First-principles data

Within r²SCAN+rVV10, the reaction La-O + HCl → La-Cl + H-O of one molecule with one La-O bond in amorphous La2Si2O7 (at one 2.51 Å bond picked as typical, with the attacked La bonded to 7 O, and the leaving O to 1 Si and 2 La at angles of 97° and 136° to the bond, in the product) (remark: a learned potential made the glass; other bonds change too; the molecule falls apart with no barrier; the attacked bond doesn't fully break) is found to have a Bader charge of the attacked La of 2.20 e, a Bader charge of the leaving O of -1.48 e, a Bader charge of the molecule's Cl of -0.72 e and a Bader charge of the transferred H of 0.62 e.